Computed values

crystal  space group  system  functional  remark  result
SiO$_2$ in a low-density amorphous state  -  one CO2 molecule, passing through one cell's bottleneck ring (9 Si, 9 O), centered 2.81 Å from the nearest glass atom before insertion, nearest contact O···O = 2.72 Å  PBE0-D3(BJ) on r²SCAN+rVV10 geometries  not checked against measurements; the glass is a bond-switching model  permeation barrier (highest point on the lowest-barrier path through the glass, relative to the free gas) -0.21 eV; diffusion barrier (highest point on the lowest-barrier path through the glass, relative to the lowest-energy site) 0.21 eV
clean Si0.75Ge0.25(001)-2×1  -  band of the Si-Si stretch of SiH2 bonded to Si (one mode per cell) at the reacting site after the step Si2H6(g) → Si2H5* + H* (at the two atoms of one dimer (bare Si and bare Si)), cell area 2.4 nm²  PBEsol  not checked against measurements; the product may have lower forms  absolute IR intensity A per cell (E-field perpendicular to the surface) 0.8 km/mol
Ta$_4$N$_3$  I4/mmm  substitutional aluminum impurity at the tantalum site, chemically ordered alloy, lowest inequivalent site, X-rich limits defined by the pure elements or by vacancies becoming spontaneous, ignoring other phases  RPBE on r²SCAN geometries  not checked against measurements  dissolution energy of Al from bulk Al (Ta-rich) 0.47 eV; dissolution energy of Al from bulk Al (N-rich) 0.39 eV
H_O in a-InGaO (In:Ga = 1:5)  -  Ga–H configuration (1.52 Å), 2.63 Å between H and the closest O, charge state q = -1  r²SCAN  a learned potential made the glass; this method's wavenumbers just missed their lab check  highest hydrogen mode frequency, harmonic 2092 cm-1; Bader charge of H -0.37 e
Al/Co-terminated CoAl(110) with one outermost Al atom replaced by Sn  -  -  BEEF-vdW on rescaled rev-vdW-DF2 geometries  the same calculation in rev-vdW-DF2 missed its lab check on pure metals; run without spin, though it may be magnetic  energy change on replacing one aluminum atom with tin (source: solid α-tin, sink: solid aluminum) -0.03 eV; ΔE$_{seg}$ (this site minus the equivalent site at 4.1 Å depth) -2.03 eV
amorphous 3:1:2 indium-gallium-zinc oxide  -  O atom (bonded to 2 In and 2 Zn at 1.95 to 2.21 Å), melt-quench model no. 3, without defects  HSE06 on r²SCAN geometries  such values missed their lab check; a learned potential made the glass  ¹⁷O quadrupolar coupling constant C_Q 0.82 MHz
the gas-phase oxidative addition Pt(CH2CHCH2)2 + Si2H6 → Pt(CH2CHCH2)2(SiH3)2  -  -  ωB97M-V//ωB97X-D3(BJ)  -  κ$_{Eckart}$ (highest TS, 100 °C) 1; κ$_{Eckart}$ (highest TS, 200 °C) 1; κ$_{Eckart}$ (highest TS, 300 °C) 1; κ$_{Eckart}$ (highest TS, 400 °C) 1
the gas-phase reaction WO2Cl2 + SiH4 → WO2HCl + SiH3Cl  -  -  PBE0-D3(BJ)  not checked against measurements  one-step activation enthalpy at 298 K relative to the separated reactants 95.5 kJ/mol; single-step activation entropy from isolated reactants at T = 298 K, p = 1 bar -136 J/(mol K)
(2,4-dimethylpentadienyl)(ethylcyclopentadienyl)ruthenium adsorbed on hydroxylated monoclinic HfO2(-111), with 2.3 terminal OH and 2.3 bridging OH per nm²  -  molecular adsorption, coverage 0.76 nm⁻²  r²SCAN+rVV10  -  shortest bond from adsorbate C to surface Hf 2.84 Å; largest Ru-C bond length change, adsorbed minus free molecule 0.027 Å
amorphous 3:1:1 indium-gallium-zinc oxide  -  O atom (neighbours Zn at 2.08 Å (which has 4 O), In at 2.12 Å (5 O), In at 2.16 Å (4 O), In at 2.19 Å (6 O); 2.91 Å from the defect) at an O vacancy (charge +1; the missing O was bonded to 3 In and 1 Ga; nearest metals Ga at 1.7 Å, In at 2.2 Å, In at 2.5 Å, In at 2.9 Å and In at 3.4 Å)  LAK on r²SCAN geometries  a learned potential made the glass; this form is never the stable one in HSE06  local s spin magnetization inside the PAW sphere 0.005 electrons; spin-up minus spin-down p occupancy of the atom's PAW sphere 0.059 electrons
interstitially incorporated Al in amorphous HfO$_2$  -  charge state q = +1, electron chemical potential at midgap, average over the cells' most stable sites  HSE06 on r²SCAN geometries  not checked against measurements; a learned potential made the glass; charge or spin leaves the guest in some cells; the glass settled further in some cells  solution energy relative to an isolated Al atom -4.45 eV
amorphous 4:2:3 indium-gallium-zinc oxide  -  O atom (bonded to 1 In and 2 Ga; 2.94 Å from the defect) at interstitial H (charge -1; as H on metal; nearest metals Zn at 1.7 Å, In at 2.0 Å, Zn at 2.4 Å, Ga at 3.2 Å and In at 3.2 Å)  LAK on r²SCAN geometries  such values missed their lab check; a learned potential made the glass; usually not the lowest form at this charge  ¹⁷O quadrupolar coupling constant C_Q 5.63 MHz
hydroxylated α-Al2O3(0001), with 15.3 bridging OH per nm²  -  N atom (in a molecule with no bond to the surface; bonded to 2 H and C; accepting an H bond from O) of intact adsorbed aniline, coverage 0.73 per nm²  PBEsol ΔSCF on r²SCAN+rVV10 geometries  -  N 1s BE (vs. E$_{vac}$ of the adsorbate-free surface, one-point calibration to experiment) 404.78 eV
fluorosilicate glass (SiOF) with 7% F (modelled as Si36F8O68)  -  reaction Si-O + NH3 → Si-NH2 + H-O of one molecule with one Si-O bond, at one 1.62 Å bond picked as typical, with the attacked Si bonded to 4 O, and the leaving O to 2 Si at an angle of 150° to the bond  r²SCAN on r²SCAN+rVV10 geometries  the same calculation in r2SCAN+rVV10 missed its lab check on reaction energies; the glass is a bond-switching model  E(product) − E(empty glass) − E(free molecule) 0.96 eV
MoSi$_2$  I4/mmm  aluminum interstitial  r²SCAN  not checked against measurements; may not be converged with the cell's size; it pushes an atom of Si off its site  dissolution energy of Al, referenced to bulk Al 4.99 eV
extra H atom at an interstitial site near the amorphous HfO$_2$/amorphous In$_3$GaZn$_2$O$_8$ interface  -  within amorphous In$_3$GaZn$_2$O$_8$, 0.8 Å off interface 2, attached to 1 O in charge state q = +1, to 1 In in charge state q = -1, electron chemical potential at the VBM of a-In$_3$GaZn$_2$O$_8$, H$_2$ molecules as reference  r²SCAN  one site in one model; not checked against measurements  formation energy, charge state +1 -2.08 eV; formation energy, charge state -1 3.25 eV
the gas-phase dissociative electron attachment e⁻ + SiMe3(iPr) → SiMe3⁻ + iPr  -  -  PBE0-D3(BJ)//ωB97X-D3(BJ)  not checked against measurements  thermochemical threshold E$_{th}$(0 K) 2.68 eV
AlClF$_2$ adsorbed on the Al-terminated Al$_3$Ta(110) surface  -  -  optB88-vdW//rev-vdW-DF2  the same calculation in rev-vdW-DF2 missed its lab check  E$_{ads}$ (negative if bound) -2.45 eV; E$_{form}$ using solid Al and HCl, HF and H$_2$ gases as references -6.26 eV
amorphous 1:1:4 indium-gallium-zinc oxide  -  Zn atom (bonded to 4 O at 1.89 to 2.05 Å), melt-quench model no. 2, without defects  LAK on r²SCAN geometries  such values missed their lab check; a learned potential made the glass  ⁶⁷Zn NMR quadrupolar coupling parameter C_Q -22.3 MHz
the aqueous equilibrium [Ga(NH3)5(H2O)]³⁺ + NH3 ⇌ [Ga(NH3)6]³⁺ + H2O  -  -  PBE0-D3(BJ)/SMD//B3LYP-D4 with 12 explicit outer waters  the same calculation in ωB97M-V/SMD missed its lab check; the method's mean absolute error on like measurements is 2.2 log units  base-10 logarithm of the binding constant K at 25 °C 2.2
GaAs  F-43m  Ni interstitial at the Ga-core 30° Shockley partial dislocation, Burgers vector 1/6⟨112⟩, line along ⟨110⟩, glide plane (111), core structure: glide set, with its core atoms paired along the line, one defect per 16.0 Å of line  r²SCAN  this method missed its lab check in Si  binding energy to the dislocation in charge state 0 (positive = attractive) 0.59 eV; binding energy to the dislocation in charge state +1 (positive = attractive) 0.65 eV
Mo  Im-3m  mode I cleavage on (100), bulk interplanar distance at the cut d = 1.58 Å  PBEsol on rescaled r²SCAN geometries  not checked against measurements; may be of another magnetic state  relaxed work of separation W$_{sep}$ in the 1×1 surface cell (both surfaces combined) 7.18 J m-2; unrelaxed work of separation (both surfaces combined) 7.75 J m-2; maximum traction under rigid separation (estimated at the r2SCAN peak-traction opening) 43.1 GPa
Al$_{0.75}$Sc$_{0.25}$N (wurtzite), Ti content 12.5% of cation sites, compensating cation vacancies 4.17% of cation sites  -  single-domain, fully relaxed Al$_{28}$Sc$_{12}$Ti$_6$N$_{48}$ supercell, one special quasi-random structure  r²SCAN  not checked against measurements  elastic constant C$_{11}$ 295 GPa; elastic constant C$_{12}$ 157 GPa; elastic constant C$_{13}$ 124 GPa; elastic constant C$_{33}$ 156 GPa; elastic constant C$_{44}$ 112 GPa
gaseous Y(acnac)3  -  acnac: 4-methylamino-3-penten-2-onato  PBE0-D3(BJ)  -  minimum Y-N distance from the central atom to a ligand 2.389 Å; maximum Y-N distance between the central atom and its ligands 2.410 Å; minimum Y-O distance from the central atom to a ligand 2.192 Å; maximum Y-O distance between the central atom and its ligands 2.220 Å; central Y atomic charge from intrinsic atomic orbitals 1.36 e; net Bader charge on the Y center 2.28 e
(11-20) 180° domain wall in R3c LiNb$_{0.250}$Ta$_{0.750}$O$_3$  -  the Y wall, one random arrangement of 220 sites  r²SCAN+rVV10  -  mean bond distance around Li atoms in the domain interior 2.140 Å; mean bond distance around Ta atoms in the domain interior 1.991 Å; mean bond distance around Nb atoms in the domain interior 1.996 Å; average bond length of Li at the domain wall 2.157 Å; average bond length of Ta at the domain wall 1.984 Å; average bond length of Nb at the domain wall 1.987 Å
SrRuO$_3$/t-PbTiO$_3$ (P4mm)/SrRuO$_3$ (001) junction with SrO-terminated electrodes at zero bias (short circuit)  -  17 cation planes thick, ending in TiO2, cubic perovskite SrRuO3 strained to fit the film, abrupt single-domain model, with Sn in place of all the outermost cations at its top interface  PBEsol on r²SCAN+rVV10 geometries  not checked against measurements; sensitive to spin; a band edge is near the Fermi level in r2SCAN+rVV10, so carriers may spill into the film; carriers spilled into the film in r2SCAN+rVV10, so barriers and fields reflect a pinned band edge, not the interface; such voltages were far off in lab checks, mostly with the wrong sign  (φ$_n$^top − φ$_n$^bottom)/e at zero displacement field -0.23 V
D024 ZrPd$_3$  P6$_3$/mmc  after r2SCAN structural relaxation  HSE06  -  Fermi velocity averaged over the Fermi surface 6.84 ×10⁵ m/s
N dopant at the O site of amorphous In-Ga-O with cation ratio In:Ga = 3:1  -  average over sites  r²SCAN  a learned potential made the glass; not checked against measurements, and a related check on crystals missed; a single hole may be bound too weakly  E$_c$ − ε(+/0) 0.29 eV; E$_c$ − ε(0/-) 0.37 eV; ε(+/0) − E$_v$ 1.01 eV; ε(0/-) − E$_v$ 0.92 eV
RuO(CH$_2$CHCH$_2$)/Ru(0001) adsorption system  -  -  rev-vdW-DF2  this method missed its lab check  E$_{form}$ using solid Ru and CH$_4$, H$_2$O and H$_2$ gases as references 2.68 eV
amorphous LaAlO3  -  reaction La-O + H2O → La-OH + H-O of one molecule with one La-O bond, at one 2.48 Å bond picked as typical, with the attacked La bonded to 8 O, and the leaving O to 4 La at angles of 94°, 98° and 147° to the bond  r²SCAN on r²SCAN+rVV10 geometries  barely checked against measurements; a learned potential made the glass; other bonds change too; probably about 0.2 eV too low, to judge by coupled cluster on molecules; the search is unsure in glasses with a metal; the attacked bond doesn't fully break  transition state energy E$_{TS}$ (referenced to the free gas and pristine glass) 0.20 eV; activation barrier ΔE‡ referenced to the molecule's most stable precursor state at the bond 0.20 eV
clean GaN(0001)-(2×2) with Ga adatoms  -  reaction N2H4(g) → NH2* + NH2* (dissociative adsorption; NH2 goes to the Ga rest atom and NH2 to the Ga adatom) at an adatom and the nearest rest atom (bare Ga and bare Ga), 1.05 nm² surface cell  RPBE//r²SCAN+rVV10  r2SCAN+rVV10 missed its lab check on barriers  energy barrier measured from the adsorbed state 1.06 eV; E$_{TS}$ relative to separated reactants 0.15 eV; reverse activation barrier E$_a$(rev) 3.14 eV
wurtzite BeO  P63mc  F on O's site, charge +1  r²SCAN  -  F displacement from the ideal lattice site 0.01 Å